compound, symmetry, system, functional, remark, result
natrotantite (Na₂O₁₁Ta₄), -, "tantalum-site vacancy (VTa), site 6b at 0 0 0, in the growth that favours it most", r2SCAN with HSE06 band edges, -, ΔEf(q = +3) with the Fermi energy at the VBM 2.73 eV
monoclinic Sc₂Te₄V, Cm, -, r2SCAN + spin-orbit coupling, -, local orbital moment on V with [1 −0.02 −0.28] as the spin quantisation axis -0.001 μB; local orbital moment on V with [0 1 −0.02] as the spin quantisation axis 0.006 μB
"F-43m AlP(111)A on F-43m GaAs(111)B, fit 3", -, -, r2SCAN+rVV10 with HSE06 band edges, not checked against measurements, ΔEc (film relative to the substrate) -0.33 eV
tetragonal AgCu₂SbSe₄, I4̄2m, hole carriers, HSE06 + spin-orbit coupling, -, Seebeck coefficient S at T = 300 K and doping concentration 1e+18 cm⁻³ 467 μV/K; Seebeck coefficient S at T = 300 K and doping concentration 1e+19 cm⁻³ 278 μV/K; Seebeck coefficient S at T = 300 K and doping concentration 1e+20 cm⁻³ 122 μV/K; Seebeck coefficient S at T = 300 K and doping concentration 1e+21 cm⁻³ 51 μV/K
hexagonal AsInOSr, P6₃mc, -, r²SCAN, -, polaron effective mass mp* (holes) 0.69 m₀
Ni6AuZn5, P2/m, -, r²SCAN, -, Au-site Vzz -3.37 ×10²¹ V/m²; asymmetry parameter of the electric field gradient at Au 0.42; Au quadrupolar coupling magnitude 44.6 MHz; maximum gold nuclear quadrupole resonance (NQR) frequency 23.0 MHz
CrFe2Pd6, Fmmm, -, r2SCAN + spin-orbit coupling, -, magnetic anisotropy energy density 0.11 MJ/m³; magnetocrystalline energy 0.029 meV per magnetic atom; magnetic anisotropy field HK 0.66 T; magnetic hardness parameter √(K/(μ₀M_s²)) 0.91
P6₃/mmc K₃Bi(101̄1)/I4/mmm K₂HgO₂(101), -, -, r2SCAN+rVV10 with HSE06 band edges, this method missed its lab check, ΔEc (film relative to the substrate) -0.03 eV
monoclinic MgNa₂PaTe₄, P2/m, -, r2SCAN+rVV10, -, shortest Mg–Te distance 3.01 angstrom; shortest Pa–Te distance 3.06 angstrom; shortest Na–Te distance 3.18 angstrom
rhombohedral AuIr₂La₆Ru, R3, -, r²SCAN, -, Au quadrupolar coupling magnitude 161 MHz; maximum gold nuclear quadrupole resonance (NQR) frequency 80.5 MHz
orthorhombic Ga₃SnY₄, Imm2, -, r²SCAN, -, ωp 2.23 eV; figure of merit ρ0λ 34.5 ×10⁻¹⁶ Ω m²; minimum plasma energy ħω_p 1.42 eV; product of resistivity and electron mean free path along the most favourable axis 21.3 ×10⁻¹⁶ Ω m²
Ti2PdPt2, P4/mbm, -, r²SCAN, -, Pd quadrupolar coupling magnitude 31.7 MHz; maximum palladium nuclear quadrupole resonance (NQR) frequency 9.51 MHz; Pt-site Vzz 19.6 ×10²¹ V/m²; asymmetry parameter of the electric field gradient at Pt 0.09